Q: What does transition-state theory on r²SCAN+rVV10 give for the reaction BuCCH → C6H10(HO)* (in which the surface's Si-O bond parts, with what it took from the surface in brackets; BuCCH = 1-hexyne) on a-SiO2 with an OH site density of 4.1 sites/nm² (1.45 nm² supercell, gas pressure 10 Pa) (remark: this method missed its lab check on sticking probabilities; one patch of a glass that a learned potential made; the slab has a lower form; with estimated vibrations)?
A: The lg(r_net / s⁻¹) per site, competing pathways excluded, T = 150 °C is -18.2, the lg(r_net / s⁻¹) per site, competing pathways excluded, T = 250 °C is -15.0, the lg(r_net / s⁻¹) per site, competing pathways excluded, T = 350 °C is -12.8 and the lg(r_net / s⁻¹) per site, competing pathways excluded, T = 450 °C is -11.2.